Calculated properties

With HSE06@PBE, we obtain for the (001) surface of SnOS (P213) (11.5 Å film) an ionization potential of 7.0 eV.
Calculations on rhombohedral Al₂NP (11-20) (R3m) (6.9 Å thick film) with PBE+D3(BJ) yield an ionization potential of 5.1 eV.
With LDA, we obtain for the (100) surface of ScInN2 (C2/m) (6.8 Å film) an ionization potential of 4.3 eV.
Calculations on a free-standing 2D crystal of trigonal SiH (P-3m1) (5-layer-thick film) with r2SCAN+D3(BJ) yield an ionization potential of 5.3 eV.